Calculated properties

hydroxylated monoclinic HfO2(-111), with 2.3 terminal OH, 2.3 bridging OH and 2.3 H2O per nm², band of the O-H stretch of OH bonded to Hf (3 modes per cell), 1.3 nm² cell / PBEsol / average bond length for the stretching mode: 0.973 Å
otherwise H-terminated Si(110), band of the antisymmetric Si-H stretch of SiH2 bonded to Cl and Ge (one mode per cell) at the reacting site after the step SiH2Cl2(g) → SiH2Cl* + Cl* (at two bonded surface atoms (bare Ge and bare Ge)), 1.3 nm² cell / PBEsol (remark: the product may have lower forms) / average bond length for the stretching mode: 1.494 Å
α-cristobalite SiO2(101) with 4.9 single silanols per nm², band of the Hf-H stretch of HfH bonded to five C, N and O (one mode per cell) at the reacting site after the step O-Hf(C5H5)(NMe2)2* → O-HfH(C5H5)(NMe2)* + MeN=CH2 (earlier: HfCp(NMe2)3 binds at O-H and loses NMe2 as HNMe2), 1.6 nm² cell / PBEsol (remark: the product may have lower forms) / average bond length for the stretching mode: 1.910 Å
AlN(101̄0) passivated with one NH₂ group on every outermost Al and one H atom on every outermost N, band of the N-H stretch of hydrogen-bonded NH bonded to three Al (one mode per cell) at the reacting site after the step N-H* + MoO2Cl2 → N-MoO2Cl* + HCl, 0.9 nm² cell / PBEsol (remark: the product may have lower forms) / average bond length for the stretching mode: 1.052 Å
β-Si₃N₄(0001) surface terminated with 6.0 NH₂ and 6.0 NH per nm², band of the Mo-F stretch of F bonded to Mo (2 modes per cell) at the reacting site after the step N-MoF5* + N2H4 → N-MoF4(NHNH2)* + HF (earlier: MoF6 binds at N-H and loses F as HF; one surface proton had also moved), 1.5 nm² cell / rev-vdW-DF2 (remark: the product may have lower forms) / average bond length for the stretching mode: 1.957 Å
hydroxylated α-Al2O3(0001), with 15.3 bridging OH per nm², band of the O-H stretch of OH bonded to two Al (mixed with the O-H stretch of weakly hydrogen-bonded OH bonded to two Al; one mode per cell) at the reacting site after the step O-H* + SiH2Cl2 → O-SiH2Cl* + HCl, 1.4 nm² cell / rev-vdW-DF2 (remark: the product may have lower forms) / average bond length for the stretching mode: 0.970 Å
otherwise H-terminated Ge(110), band of the Ge-H stretch of GeH bonded to three Ge (2 modes per cell) at the reacting site before the step Si2H6(g) → Si2H5* + H* (at two bonded surface atoms (bare Ge and bare Ge)), 1.4 nm² cell / rev-vdW-DF2 / average bond length for the stretching mode: 1.563 Å